{"formula": "Pt₂La₃Ca(110) surface", "sg": "Pmc2₁", "case": "13.0 Å film", "xc": "DFT-PBEsol", "electronic density of states near the Fermi level (within about 0.2 eV) [states/eV per atom]": 1.015}
{"formula": "Cu₉Ag", "sg": "P4/m", "xc": "hybrid DFT (HSE06)", "remark": "doubtful: it includes the strain energy of another functional's geometry", "E_form [eV per atom]": 0.0}
{"formula": "SnCuAg₂S₄", "sg": "I4̄", "xc": "DFT (LDA)", "electronic density of states near the Fermi level (within about 0.4 eV) [states/eV per atom]": 0.556}
{"formula": "PtPdSe4", "sg": "C2/m", "case": "sheet, 1 layer", "xc": "DFT (LDA)", "electron affinity χ [eV]": 5.0}
{"formula": "Ni₁₄MnV", "sg": "P4/mmm", "case": "neutral Mn on the Ni site (site 1 of 5), 32-atom cell", "xc": "DFT (r2SCAN)", "remark": "doubtful", "electronic density of states near the Fermi level (within about 0.4 eV) [states/eV per atom]": 0.926, "spin polarisation of the electronic states near the Fermi level [%]": -50.17, "M_tot per cell [Bohr magnetons]": 22.83, "largest atomic spin magnetic moment [Bohr magnetons]": 3.587}
{"formula": "Cd₄O₂SeS", "sg": "I4̄", "xc": "hybrid DFT (HSE06)", "effective mass of electrons [m_0]": 0.13}
{"formula": "Sc₂Te₃", "sg": "R3̄c", "xc": "DFT (r2SCAN)", "remark": "doubtful", "effective mass of electrons [m_0]": 0.75}
{"formula": "ZrSiP₂", "sg": "P1", "case": "As-for-P substitution (next to 1 Si), 1 in 14", "xc": "r²SCAN+SOC", "remark": "doubtful: it includes the strain energy of another functional's geometry", "ΔE_sub [eV]": 0.4}
{"formula": "Cd5ZnSe5Te", "sg": "P3", "case": "neutral Cd vacancy (site 1 of 3), 36-atom cell", "xc": "r²SCAN+rVV10", "calculated largest energy gap near the Fermi level [eV]": 1.125, "calculated occupied-unoccupied gap [eV]": 0.000}
{"formula": "WNbSSe₃", "sg": "Pmn2₁", "case": "isolated sheet, 1 layer", "xc": "DFT (r2SCAN)", "remark": "doubtful: it includes the strain energy of another functional's geometry", "E_form [eV per atom]": -0.8}
{"formula": "B11 TiAu", "sg": "P4/nmm", "case": "Fe substituting for Ti, 1 in 16", "xc": "r²SCAN+rVV10", "electronic density of states near the Fermi level (within about 0.4 eV) [states/eV per atom]": 0.573, "spin polarisation of the electronic states near the Fermi level [%]": 6.92, "M_tot per cell [Bohr magnetons]": 3.64, "largest atomic spin magnetic moment [Bohr magnetons]": 3.215}
{"formula": "Sc4SnBi", "sg": "Imma", "xc": "MACE-MPA-0 (machine-learned potential)", "mean atomic volume [Å3/atom]": 24}